compound, space group, system, theory, calculated band gap [eV]
CoAl2Ge2 (cobalt aluminum germanide), C2/m, at the lattice parameters of CoAl2Si2, DFT (r2SCAN), 0.00